Simulation summary

## clean Al(111), band of the symmetric Si-C stretch of CH3 bonded to Si (one mode per cell) at the reacting site after the step SiMe3(NMe2) → SiMe3* + NMe2*, simulation cell of 1.1 nm²
r2SCAN+rVV10 results
remark: the product may have lower forms
mean length of the bonds involved in the stretch: 1.884 Å
Cartesian IFC between the bonded atoms in the bond direction: 13.3 eV/Å²

## breaking of the Ge-Se bond in a cluster model of GeSe, GeH2(OH)-SeGeH3, on reaction with HCl in the aqueous phase, +3 explicit H2O, [preassociated etchant] = 1 M, direct path, no adduct, not the lowest found
r2SCAN-D4/SMD//B3LYP-D4 results
remark: this method missed its lab check; the vibrations don't confirm a saddle
ΔG‡ at 25 °C (maximum rise in G from the reactants or any prior minimum): 59.4 kJ/mol

## Mo [Im-3m], random substitution of molybdenum by niobium, 12.0 defects per 100 lattice sites
PBEsol results
typical Nb–Nb NN distance: 2.95 Å
typical distance d(Nb–Mo) to the closest Mo atom: 2.71 Å
typical Mo–Mo NN distance: 2.69 Å

## rs-Al0.67Sc0.33N doped with 4.17 cation% Zn and 4.17 anion% O, cell and ions relaxed to zero stress, single Al30Sc16Zn2N46O2 SQS cell
r2SCAN+rVV10 results
remark: not checked against measurements
a-axis length: 4.224 Å

## bare Ag(111), Zn atom (in C2H5Zn; bonded to C, and to 3 Ag of the surface) of the adsorbed product of the step ZnEt2 → ZnEt* + Et*, coverage 0.87 per nm²
PBEsol ΔSCF on r2SCAN+rVV10 geometries results
remark: not checked against measurements; the product may have lower forms
work-function-corrected Zn 2p3/2 core-level shift relative to Zn bonded to 2 C in gaseous ZnEt2 (adsorbate-free surface Φ added): -2.35 eV

## hydroxylated monoclinic HfO2(-111), with 2.3 terminal OH and 2.3 bridging OH per nm², band of the O-H stretch of hydrogen-bonded OH bonded to two Hf (one mode per cell) at the reacting site after the step O-H* + SiH3(NSi2H6) → O-SiH3* + disilazane, 1.3 nm² cell
r2SCAN+rVV10 results
remark: not checked against measurements; the product may have lower forms
infrared intensity per cell for polarization perpendicular to the surface: 28 km/mol

## Rh [Fm-3m], C_i-N_i defect pair, 108 atoms in the defect-free supercell
r²SCAN results
C–N interatomic distance (most energetically favourable geometry identified): 4.67 Å

## amorphous SiO2 of low density, reaction Si-O + NH3 → Si-NH2 + H-O of one molecule with one Si-O bond, at one 1.63 Å bond picked for a low transition state and for a low product, with the attacked Si bonded to 4 O, and the leaving O to 2 Si at an angle of 160° to the bond
r2SCAN+rVV10 results
remark: this method missed its lab check on reaction energies; the glass is a bond-switching model
Gibbs energy of reaction ΔrG (25 °C, all partial pressures 1 bar): 0.38 eV
Gibbs energy of reaction ΔrG (400 °C, all partial pressures 1 bar): 0.99 eV
Gibbs energy of reaction ΔrG (900 °C, all partial pressures 1 bar): 1.75 eV

## amorphous La2Si2O7, reaction Si-O + NH3 → Si-NH2 + H-O of one molecule with one Si-O bond, at one 1.63 Å bond picked for a low transition state, with the attacked Si bonded to 4 O, and the leaving O to 1 Si and 2 La at angles of 100° and 130° to the bond
r2SCAN on r2SCAN+rVV10 geometries results
remark: barely checked against measurements; a learned potential made the glass; other bonds change too; probably about 0.2 eV too low, to judge by coupled cluster on molecules; the search is unsure in glasses with a metal; the highest of 3 saddles; includes a lasting rearrangement of the glass
ETS (vs. free gas + empty glass): 0.74 eV

## the reaction HCOOH* + Cl* → HCOO* + HCl* on Ir(111) precovered with 7.8 Cl per nm², 1.03 nm² cell
r2SCAN+rVV10//rev-vdW-DF2 results
remark: not checked against measurements; the search may have missed a lower arrangement of the layer
energy change of the surface reaction, each species adsorbed on its own: 0.06 eV

## aqueous H2O2/F⁻ oxidation of the Si-Ge bond in a SiH(GeH3)(OH)-GeH3 cluster representing SiGe, 3 additional explicit water molecules, 1 M preassociated etchant, stepwise oxidation
r2SCAN-D4/SMD//B3LYP-D4 results
remark: this method missed its lab check
Gibbs free energy of the reactant complex relative to the separated reactants at 25 °C: 4.9 kJ/mol
ΔG at 25 °C from the separated reactants to the first transition state (Si–O bond formation with hydrogen transfer): 51.6 kJ/mol
ΔG(separated reactants → intermediate adduct) at 25 °C: 45.7 kJ/mol
free energy of the second TS referenced to infinitely separated reactants (Ge–O forms, Si–Ge breaks, O–O breaks, 2 H transfers) at 25 °C: 28.6 kJ/mol
Gibbs free energy change from the separated reactants to the product complex at 25 °C: -437.2 kJ/mol

## pristine NiSi(010) in the Pnma setting with b as the smallest lattice parameter, surface Si atom (bonded to 4 Ni and Si, and to W of the adsorbate; level with the adsorbate-free surface's top heavy atom) beside reacted WCl5 (split into Cl4W (on Ni and Si) and Cl (on Si)), surface coverage 0.89 nm⁻²
PBEsol ΔSCF on r2SCAN+rVV10 geometries results
remark: its lab check passed, but had no case like this; the thin slab distorts; the surface is metastable, as it has a lower form; other products may be lower
Si 2p3/2 core-level binding energy (CLBE, Fermi-level reference, aligned to one measured peak): 99.30 eV
Si 2p3/2 CLS relative to the substrate component: -0.47 eV